With EAM (force field), we obtain for Au$_3$Ag$_4$ (space group Immm) a shear modulus (Hill average) of 34.33 GPa, a Young's modulus (Hill average) of 94.58 GPa, a Poisson's ratio (Hill average) of 0.378, a longitudinal speed of sound in a polycrystal of 3.474 km/s, a transverse speed of sound in a polycrystal of 1.541 km/s and an elastic Debye temperature of 202.2 K.
With PBEsol+D3, we obtain for LuInI$_6$ (space group C2) an electron effective mass of 0.96 electron masses.
With HSEsol, we obtain for a thin (001)-oriented layer of GaBr$_2$ (≈10 Å thick, Br → I substitution at the outermost Br sites) an electron affinity of 3.42 eV.
Calculations on NiAl$_2$ (100) (space group I4/mmm) (film 10.0 angstroms in thickness) with r2SCAN yield a density of states within about 0.2 eV of the Fermi level of 0.524 states/eV per atom.
Calculations on a neutral Na vacancy (4-fold site) in Na2HOBr (space group P21/m) (30-atom cell) with r2SCAN yield a mean outward shift of the defect site's first shell of neighbours of -0.171 Å and a largest shift of a host atom of 0.590 Å.
With PBEsol, we obtain for Li-site Zn (site 2 of 2) in Li$_6$CoO$_4$ (space group P4$_2$/nmc) (1 out of 24) a net spin moment of the cell of 11 μB.
With PBEsol+D3(BJ), we obtain for Ge$_3$Se$_4$ (010) (space group C2/m) (film 5.6 angstroms in thickness) an ionization energy of 4.60 eV.
With LDA, we obtain for SrNiCuSi (11$\bar{2}$0) (space group R3m) (film 8.1 angstroms in thickness) (remark: doubtful: it includes the strain energy of another functional's geometry) a surface energy of 1.60 J/m².
With SevenNet-l3i5 (machine-learned potential), we obtain for ordered Zr$_{0.5}$Ti$_{0.5}$B$_2$ (11$\bar{2}$0) (space group P6/mmm) (film 4.6 angstroms in thickness) a surface energy of 2.87 J/m².
With PBEsol, we obtain for V$_2$Fe$_3$Al (110) (space group P4/mmm) (film 8.0 angstroms in thickness) a work function of 4.81 eV.
Calculations on Ag-site Pt in LaYAg$_2$ (space group Fm$\bar{3}$m) (1 out of 16) with MS-B86bl (remark: doubtful: it includes the strain energy of another functional's geometry) yield a substitution energy of -1.68 eV.
Calculations on a sheet of CaHI with HSE06 yield an ionization energy of 7.17 eV.
Calculations on a neutral C-site vacancy (site 1 of 3) in Ge$_8$Si$_5$C$_3$ (space group Cm) (supercell of 48 atoms) with HSE06 yield a density of states within about 0.4 eV of the Fermi level of 0.132 states/eV per atom.
With vdW-DF-C09, we obtain for CaMg$_3$La$_2$Pt$_4$ (space group C222) (remark: doubtful: it includes the strain energy of another functional's geometry) a formation energy of -0.81 eV per atom.
Calculations on Bi$_2$Te$_2$O$_7$ (space group C2/m) with PBEsol (remark: doubtful) yield a hole mass (harmonic mean over directions) of 1.991 m_e.
With HSEsol, we obtain for Re-site Bi in a sheet of ZrReSe$_4$ (1 out of 6) a density of states within about 0.4 eV of the Fermi level of 0.248 states/eV per atom.